Computed values

Compound	Symmetry	Method	Formation energy [eV per atom]
RuPSe	#14	DFT (r2SCAN)	-0.70
CuAl2PN4	#111	HSEsol	-0.94
lithium magnesium gallium fluoride LiMgGaF6	#163	DFT (r2SCAN)	-3.28
AcTeI	P21/c	r2SCAN+D4	-1.83
iron chromium oxide Fe3Cr5O12	#146	DFT (r2SCAN)	-2.14
Zn2Hf5O11F2	P1	hybrid DFT (HSE06)	-3.18
Ba2Cr2Se3S	#6	DFT (PBE)	-1.23
CsCr5Te2Se6	#12	DFT (PBE)	-0.54